Calculated properties

Pt3In2 in P63/mmc, Lu substituting for In (site 1 of 3), 1 in 16 / vdW-DF-cx / average DOS within approximately ±0.4 eV of the Fermi level: 0.228 states/eV per atom